{"compound": "OH-terminated α-cristobalite SiO2(101) with 4.9 OH nm⁻² as single silanols", "system": "reaction O-Al(NMe2)2* + NH3 → O-Al(NH2)(NMe2)* + HNMe2 (co-reactant's ligand exchange; following O-H* + Al(NMe2)3 → O-Al(NMe2)2* + HNMe2; the grafted Al is bonded to one O and one OH of the surface), 1.63 nm² surface cell", "method": "HSE06-D3(BJ)//r2SCAN+rVV10", "remark": "the saddle covers only a later part of the step", "calculated band gap Eg of the thin slab with surface states at the transition-state geometry [eV]": 4.36}